We ran r2SCAN+rVV10 on WMo3Te2Se4S2 (space group P3m1) and found that its E_form is -0.6 eV atom⁻¹.
We ran r2SCAN+U on SnGeVO6 (space group P42nm) and found that its principal EFG component V_zz at the V site is 8.95 ×10²¹ V/m², its η of the EFG at V is 0.21, its size of the V NMR quadrupolar coupling C_Q is 11.3 MHz and its frequency of the uppermost V NQR line is 2.40 MHz.
When CaInVCl6 (space group P312) is calculated with r2SCAN+U+rVV10, the conduction-band density-of-states effective mass is 9.6 m_0, the N_c at room temperature is 7.5e+20 cm⁻³, the energy separation to the next conduction band of the same spin is 1.22 eV, the opposite-spin CB edge relative to the overall CB minimum is 1.20 eV, the hole effective mass m_p* is 1.1 m_0 and the m_dh* is 1.5 m_0.
We ran r2SCAN on VTiMnSe2S2 (space group Cm) and found that its first-order pressure coefficient of the electronic gap is -7.8 meV/GPa, its calculated V(dE_g/dV) is 0.48 eV, its calculated rate of change of the minimum vertical gap with the natural logarithm of volume is 1.87 eV, its relative change in magnetic moment per unit volumetric strain, (dM/M)/(dV/V) is 0.39 and its K is 62.2 GPa.
When AlZn2Hf2 (space group Cmmm) is calculated with r2SCAN, the mean Bader atomic volume of hafnium is 16.7 Å³, the mean Bader atomic volume of zinc is 17.7 Å³ and the mean Bader atomic volume of aluminum is 17.4 Å³.
We ran r2SCAN on ScFeOs (space group Imma) and found that its principal EFG component V_zz at the Sc site is -0.62 ×10²¹ V/m², its η of the EFG at Sc is 0.29, its size of the Sc NMR quadrupolar coupling C_Q is 3.31 MHz, its frequency of the uppermost Sc NQR line is 0.704 MHz, its principal EFG component V_zz at the Fe site is -5.67 ×10²¹ V/m² and its η of the EFG at Fe is 0.06.
We ran r2SCAN on AlZn6Y2 (space group C2/m) and found that its CIELAB lightness L* is 80, its CIE 1976 a* coordinate is 0.00, its CIE 1976 b* coordinate is 2 and its C* is 2.
When K7O2IBr2 (space group I4/mmm) is calculated with r2SCAN+rVV10, the number of electrons in occupied 4p states per Br atom is 5.7 and the centre of gravity of the occupied Br 4p states with respect to the top of the valence band is -4.04 eV.
When Ga7In3Zn2 (space group P2/m) is calculated with r2SCAN, the principal EFG component V_zz at the Zn site is -3.38 ×10²¹ V/m², the η of the EFG at Zn is 0.66, the size of the Zn NMR quadrupolar coupling C_Q is 9.98 MHz and the frequency of the uppermost Zn NQR line is 2.79 MHz.
When Mg5Rh2 (space group R-3m) is calculated with r2SCAN, the closest Mg–Rh contact distance is 2.64 Å and the shortest Mg–Mg bond length is 2.84 Å.
We ran r2SCAN on NiInSe2 (space group Cc) and found that its 44 component of the elastic stiffness tensor in Voigt notation is 30.2 GPa, its 55 component of the elastic stiffness tensor in Voigt notation is 25.5 GPa, its 66 component of the elastic stiffness tensor in Voigt notation is 7.4 GPa, its 15 component of the elastic stiffness tensor in Voigt notation is 3.3 GPa, its 25 component of the elastic stiffness tensor in Voigt notation is 1.2 GPa and its 35 component of the elastic stiffness tensor in Voigt notation is 0.5 GPa.
When Pt4SrB4 (space group I4/m) is calculated with r2SCAN, the real part ε_1 of the complex permittivity for 633 nm light is 2.8 and the imaginary permittivity ε″ at 633 nm is 20.